Task: estimate the PBEsol result for Ba3Zn2Pb4 [C2/m].
Answer: average distance between Pb and its 3 nearest neighbours 2.885 angstrom

Task: estimate the r2SCAN result for Ba₄Pb₂Bi₅ [P2/m, #10].
Answer: average distance between Pb and its 3 nearest neighbours 3.106 angstrom

Q: What does r2SCAN+rVV10 give for Sn₅PbO₈ [P1̄, #2]?
A: The average distance between Pb and its 3 nearest neighbours is 2.174 angstrom.